DFT results

[ωB97M-V//r2SCAN+rVV10] amorphous ZrF4, reaction Zr(PMe3)* + PMe3(g) → Zr(PMe3)2* at a top Zr atom (originally bonded to 6 F), in-plane supercell area: 1.39 nm2 (remark: not checked against measurements; a state may be metastable; one site of one small amorphous model): ΔE_uptake of the ligand = -0.97 eV